Computed values

HSE06 on r²SCAN+rVV10 geometries predicts that an SnS-type monolayer of Sn2SeTe (Sn and Se above, Sn and Te below) (nonpolar reference, at the polar phase's lattice) (remark: not checked against measurements) has an E_tot w.r.t. the polar form of 97.79 meV per 4-atom cell. PBEsol gives SnS-structured monolayer SnGeSeTe with Ge and Te uppermost and Sn and Se lowermost (in a form that is relaxed from a start with the two planes slid opposite ways, and the metals close together between the chalcogens, on the polar form's lattice) (remark: not checked against measurements) an E_tot w.r.t. the polar form of 217.01 meV per 4-atom cell. r²SCAN+rVV10 predicts that monolayer GeS (SnS type) (at -2% biaxial strain, in a form that is relaxed from a start with the two planes slid opposite ways, and the metals close together between the chalcogens, on the polar form's lattice) (remark: not checked against measurements; the gap closes away from the polar form, so it's sensitive to the k-mesh) has an E_tot w.r.t. the polar form of 70.72 meV per 4-atom cell. r²SCAN+rVV10 predicts that an SnS-type monolayer of Ge2STe (Ge and S above, Ge and Te below) (polar distortion along the in-plane diagonal, lattice fully optimized) (remark: not checked against measurements; the gap closes away from the polar form, so it's sensitive to the k-mesh) has an E_tot w.r.t. the polar form of 77.15 meV per 4-atom cell. PBEsol gives an SnS-type monolayer of GeSe (in a form that is relaxed from a start with the two planes slid opposite ways, and the metals close together between the chalcogens, on the polar form's lattice) (remark: not checked against measurements; the gap closes, so it's sensitive to the k-mesh) an E_tot w.r.t. the polar form of 114.22 meV per 4-atom cell. LDA gives monolayer SiTe (SnS type) (polar shift rotated to zigzag, polar-phase lattice parameters) (remark: not checked against measurements; the gap closes away from the polar form, so it's sensitive to the k-mesh; the gap closes, so it's sensitive to the k-mesh) an E_tot w.r.t. the polar form of 14.50 meV per 4-atom cell. r2SCAN predicts that single-layer SnS with the SnS structure (at +2% strain along the zigzag axis with the other axis held, in a form that is relaxed from a start with the two planes slid opposite ways, and the metals close together between the chalcogens, on the polar form's lattice) (remark: not checked against measurements) has an E_tot w.r.t. the polar form of 313.36 meV per 4-atom cell. r2SCAN predicts that SnS-structured monolayer PbGeSSe with Ge and S uppermost and Pb and Se lowermost (in a form that is relaxed from a start with the two planes slid opposite ways, and the metals close together between the chalcogens, on the polar form's lattice) (remark: not checked against measurements) has an E_tot w.r.t. the polar form of 196.57 meV per 4-atom cell.